Computed values

Si-C hydrolysis step in acidic wet etching of low-k OSG (modeled by the Si(OH)3-CH3 cluster) with aqueous H3O⁺, 6 additional explicit water molecules, 1 M etchant, dissociative pathway
functional: PBE0-D3(BJ)/SMD//B3LYP-D4
remark: this method missed its lab check; the change with temperature is unreliable; probably too high, as the hydronium must stay beside the bond
log₁₀(k_TST/s⁻¹) per bond (80 °C, [etchant] = 1 M): -13.3
log₁₀(k_TST/s⁻¹) per bond (160 °C, [etchant] = 1 M): -10.2

baddeleyite-type hafnium(IV) oxide, substitutional barium on the hafnium site adjacent to an oxygen vacancy, charge -2, on the O site with 3 Hf at 2.04 to 2.14 Å, atom: Ba with 8 O at 2.39 to 3.37 Å, part of the defect
functional: r2SCAN
remark: the vacancy's electrons may be shared out unevenly
ground-state partial charge on barium from Bader analysis: 1.44 e

gallium mononitride, substitutional beryllium on the gallium site adjacent to a gallium vacancy, charge -2, spin 1, about C1 symmetry, nucleus: Ga with 4 N at 1.92 to 1.97 Å, 1.92 Å from the atom with the most spin
functional: HSE06
remark: the isotropic part lacks core polarization
⁶⁹Ga isotropic hyperfine coupling: -59.9 MHz
Ga-69 dipolar hyperfine constant A_dip (A∥ = A_iso + 2A_dip): 0.96 MHz

amorphous In-Ga oxide (In:Ga = 1:5), O atom (of a hydroxyl; neighbours Ga at 1.89 Å (which has 4 O), Ga at 1.91 Å (5 O); H at 0.972 Å; 0.97 Å from the defect) at interstitial H (charge -1; as a hydroxyl; nearest metals Ga at 2.5 Å, Ga at 2.6 Å, Ga at 2.8 Å, Ga at 3.0 Å and Ga at 3.2 Å)
functional: HSE06 on r2SCAN geometries
remark: such values missed their lab check; a learned potential made the glass; metals trap two of the electrons, and in HSE06 such forms are almost never as stable as charge +1; includes a lasting rearrangement of the glass
nuclear quadrupole coupling constant C_Q of ¹⁷O: 7.15 MHz
asymmetry parameter of the nuclear quadrupole interaction: 0.79